DFT results

r²SCAN run on LaReSi (space group P4/nmm) finished: density ρ = 9.05 g cm⁻³, decomposition energy (negative if stable) = 141 meV per atom, cohesive energy (E_coh) = 5.76 eV per atom, N(EF) = 0.75 per eV per atom